First-principles data

| Compound | System | Theory | Remark | Result |
|---|---|---|---|---|
| 4H-SiC | Ti at an interstitial site, 4H stacking, charge +2, 2 unpaired electrons, free carriers not scattering phonons, defect concentration 1×10²⁰ /cm³, mean over directions | HSE06 (partly with r2SCAN force constants) + T-matrix and Boltzmann transport | the same calculation in r2SCAN missed its lab check on dopants that give free carriers; the defect's scattering is probably a little low; leaves out scattering by the defect's spin or reorientation; from a small supercell, whose images affect the defect strongly | reduction of the lattice thermal conductivity at 300 K 51 %; added thermal resistivity at 300 K 2.2 m K/kW |
| beta-Si3N4 | N-site H, Wyckoff 2c N site on the threefold axis, charge state -2, H displaced off the site like an interstitial next to a vacancy, without free-carrier scattering, defect density 1×10^20 cm^-3, averaged over directions | PBEsol (partly with r2SCAN force constants) + T-matrix and Boltzmann transport | the same calculation in r2SCAN missed its lab check on dopants that give free carriers; the defect's scattering is probably a little low; this method makes the pure crystal's conductivity far too high; a defect's relative effect may be much too large; rough, as an atom is too loosely held to be harmonic | reduction of the lattice thermal conductivity at 300 K 52 % |